Simulation summary

Q: What does PET-MAD-S 1.6 (machine-learned potential) give for ScTaRu2 in Fm-3m?
A: The mean atomic volume is 16.0 Å³/atom.

Q: What does MACE-MPA-0 (machine-learned potential) give for lithium lanthanum silicide (LiLa5Si4) in Amm2?
A: The mean atomic volume is 27.9 Å³/atom.